{"formula": "borosilicate glass with an atomic ratio B:Si = 4:15 (modeled as Si₃₀B₈O₇₂)", "case": "reaction Si-O + H2O → Si-OH + H-O of one molecule with one Si-O bond, at one 1.63 Å bond picked for a low transition state and for a low product, with the attacked Si bonded to 4 O, and the leaving O to 1 B and 1 Si at an angle of 137° to the bond", "xc": "r2SCAN+rVV10", "remark": "not checked against measurements; the glass is a bond-switching model", "encounter complex energy relative to the infinitely separated molecule and glass [eV]": -0.23}
{"formula": "Sn in place of one Rh atom in the top plane of the Rh(110) surface", "xc": "RPBE on rescaled rev-vdW-DF2 geometries", "remark": "the same calculation in rev-vdW-DF2 missed its lab check on pure metals", "formation energy of substitutional Sn on the Rh site (relative to bulk solid α-Sn and Rh) [eV]": -2.06}
{"formula": "gaseous Ru(OH)3", "case": "name: trihydroxoruthenium", "xc": "r2SCAN-D4//ωB97X-D3(BJ)", "remark": "not checked against measurements; a ground state's spin is unsure", "adiabatic EA [eV]": 1.23, "E(neutral) − E(anion) at the anion's equilibrium geometry [eV]": 1.29}
{"formula": "Al(CH₃)₃Cl* → Al(CH₃)₂Cl* + CH₃* on Al/Ir-terminated IrAl(110)", "xc": "harmonic transition-state theory on r2SCAN+rVV10//rev-vdW-DF2", "remark": "the same calculation in rev-vdW-DF2 missed its lab check on barriers", "log10 k_fwd (s⁻¹) at 200 °C": 11.7, "log10 k_fwd (s⁻¹) at 300 °C": 11.8, "log10 k_fwd (s⁻¹) at 400 °C": 12.0, "log10 of the site-normalized backward rate constant in s⁻¹ at unit coverages, 300 °C": 2.2}
{"formula": "SiH₂OH(ads) on Ru(0001)", "xc": "rev-vdW-DF2", "remark": "a bond is so stretched that an adsorbate may be little more than its pieces; some starts fell apart, so it may be short-lived", "q_ads (Bader) [e]": 0.23, "adsorbate-induced work function change, one adsorbate per 1.02 nm² [eV]": -0.40, "maximum harmonic vibrational wavenumber of the adsorbate [1/cm]": 3719}
{"formula": "perovskite CaTiO3 with 4 Zr for Ti in 8 formula units", "case": "one quasi-random cell, stress-free", "xc": "DFT-PBEsol", "remark": "not checked against measurements", "E_form from 0.5 perovskite-type CaTiO₃ and 0.5 perovskite-type CaZrO₃ [meV per formula unit]": 81.5}
{"formula": "SiI₂ on the mixed cobalt/silicon-terminated CoSi (100) surface", "xc": "rev-vdW-DF2", "remark": "this method missed its lab check on binding energies; some starts fell apart, so it may be short-lived", "harmonic Gibbs free energy of adsorption at 10 Pa and 200 °C [eV]": -2.22, "harmonic Gibbs free energy of adsorption at 10 Pa and 300 °C [eV]": -1.95, "harmonic Gibbs free energy of adsorption at 10 Pa and 400 °C [eV]": -1.68}
{"formula": "amorphous In-Ga-Zn-O (In:Ga:Zn = 1:4:1)", "case": "In atom (neighbours O at 2.03, 2.07, 2.12, 2.15 and 2.26 Å; nearest metal Ga at 2.97 Å), pristine structure from quench run 1", "xc": "HSE06 ΔSCF on r2SCAN geometries", "remark": "not checked against measurements; a learned potential made the glass", "core-electron binding energy shift ΔCEBE of In 3d from the In mean in the defect-free film [eV]": -0.01}
{"formula": "gas-phase dissociation HfF(NMe2) → HfF + NMe2", "xc": "ωB97M-V//ωB97X-D3(BJ)", "remark": "not checked against measurements", "ΔE_diss(0 K) [eV]": 3.82}
{"formula": "the gas-phase dissociation GaMe(NH2)2⁻ → GaMe(NH2)⁻ + NH2", "xc": "ωB97M-V//ωB97X-D3(BJ)", "remark": "not checked against measurements; the ion is at best metastable", "D(0 K) [eV]": 2.32}
{"formula": "monoclinic hafnium oxide", "sg": "P2₁/c", "case": "pair made of a substitutional C impurity at the O site and a H interstitial defect, on O bonded to 4 Hf at 2.20 Å on average, magnetization 1 μB per cell at charge 0 and 0 μB per cell at charge -1, not the lowest-energy form at charge 0", "xc": "DFT-HSE06", "remark": "one charge is never the lowest (negative U)", "(0/-) CTL above the VBM [eV]": 2.59, "(0/-) CTL below the CBM [eV]": 3.13}
{"formula": "gas-phase dissociation TiCl(OMe) → TiCl + OCH3", "xc": "CCSD(T)//ωB97X-D3(BJ)", "remark": "not checked against measurements", "ΔE_diss(0 K) [eV]": 5.11}